Simulation summary

r²SCAN+D3(BJ) gives C6H6N4O2 (P-1) (under 6 GPa pressure) (remark: doubtful: the cell isn't fully relaxed) an electron effective mass of 2.00 electron masses.

WC gives O2 Si1 (C2) an electron effective mass of 1.37 electron masses. When O2 Si1 (amorphous) is measured, the electron mass is 0.5 m_e (film, tunnelling effective mass, thermally grown thin oxide, Fowler-Nordheim tunnelling).